Calculations on monoclinic MoW3S2Se6 [Pm] (ε_[010] = +1.5%, uniaxial) with HSE06@PBE yield a calculated band gap of 1.26 eV.